Simulation summary

Within PET-OMat-S+D3(BJ) (machine-learned potential), ordered W0.75Mo0.25SeTe0.25S0.75 (No. 6) is found to have an E_f of -0.67 eV/atom.

The (10-11) surface of lonsdaleite (carbon) (8.7 Å film with H-terminated surfaces) was studied in r2SCAN, where its VBM depth below vacuum equals 3.31 eV.

Within HSE06@PBE, the (001) surface of barium tellurite (BaTeO3) (No. 11) (6.8 Å thick film) is found to have an electron affinity of 1.20 eV.

ordered Hf0.5Zr2.5CN2 (No. 6) was studied in r2SCAN, where its theoretical band gap E_g equals 0.00 eV.

Within PBE, a (11-20)-oriented TlBi2 surface (No. 191) (14.4 Å thick film) (remark: doubtful) is found to have a N(E) within ~0.2 eV of E_F of 0.438 states/eV per atom.

Within LDA, the (100) surface of TaW2Mo2 (C2/m) (12.9 Å film) (remark: doubtful: it includes the strain energy of another functional's geometry) is found to have a surface energy γ of 4.02 J/m^2.

Within MACE-MPA-0 (machine-learned potential), HfGe3Si4O16 (No. 1) is found to have an elastic-constant Debye temperature T_D of 324.1 K.

Within PBE, zinc-blende Si0.5Ge0.5 is found to have a polycrystalline P-wave velocity of 6.245 km/s, an aggregate shear-wave velocity V_S of 3.834 km/s and an elastic-constant Debye temperature T_D of 450.0 K.

A sheet of Sb2Se2Te (No. 160) (2-layer slab) was studied in PBE+D3(BJ), where its mean distance to the closest neighbouring atom equals 2.908 Å, its thickness between the outermost atoms equals 16.58 Å and its average spacing between neighboring layers equals 9.618 Å.

Within PBE, TiNbO4 (No. 119) is found to have a lattice constant a of 3.925 Å, a c-axis length of 9.784 Å, a ρ of 4.511 g/cm³, a mean distance to the closest neighbouring atom of 2.006 Å and a minimum nearest-neighbour distance of 2.005 Å.

Within PET-OMAD-S (machine-learned potential), the point defect Cd(Te)⁰ (next to 4 Hg) in CdHg2Te3 (No. 156) (24-atom host supercell, chemical potentials taken from the elemental phases) is found to have a formation energy of 1.53 eV.

RbTlGa2Se2Te2 (No. 22) was studied in PBEsol, where its cell volume per atom equals 28.8 Å3/atom.

Within PBE+D3(BJ), the (010) surface of orthorhombic ZnSiN2 (Pna21) (9.4 Å film) is found to have an electron affinity of 3.52 eV.

A sheet of InTe (P-6m2) (1 layer) was studied in PBE+D3(BJ), where its harmonic mean of the directional hole effective masses equals 3.280 m0.

Within rev-vdW-DF2, CsCl-type TaW is found to have a bulk modulus B_0 of 252 GPa.

Within LDA, a neutral Sn vacancy in SnSi2Ge3 (P3m1) (24-atom cell, from the pure elements) (remark: doubtful: it includes the strain energy of another functional's geometry) is found to have a formation energy of 2.06 eV.